optB86b-vdW predicts that Sr₃Ir (space group Cmcm, orthorhombic) has a net moment of 0.00 μB/atom.
r2SCANh gives MgSiSbP (space group I2₁2₁2₁, orthorhombic) a net moment of 0.00 μB/atom.